DFT results

Formula & Symmetry & Case & Theory & Result \\
\hline
orthorhombic Mg2Rh3In & Cmmm, orthorhombic & (100) surface, 11.0 Å thick & r²SCAN+D3(BJ) & N(E) within ~0.2 eV of EF 0.453 states/eV per atom \\
rhombohedral FeCo2Ni2 & R-3m, rhombohedral & - & SevenNet-l3i5 (machine-learned potential) & min. optical phonon freq. at Γ (imag. as negative) 79.40 1/cm \\